Computed values

low-density amorphous structure of InGaZnO₄ at 4.75 grams per cubic centimetre, O atom (bonded to 1 In, 1 Ga and 1 Zn; to 2 In, 1 Ga and 1 Zn without the defect; 3.52 Å from the defect) at interstitial H (charge -1; as a hydroxyl; nearest metals Ga at 2.3 Å, In at 2.6 Å, Zn at 3.0 Å, Ga at 3.1 Å and In at 3.1 Å) | r²SCAN (remark: such values missed their lab check; a learned potential made the glass; metals trap two of the electrons, and in HSE06 such forms are almost never as stable as charge +1) | quadrupole coupling C_Q of ¹⁷O: 4.84 MHz | field-gradient asymmetry η: 0.74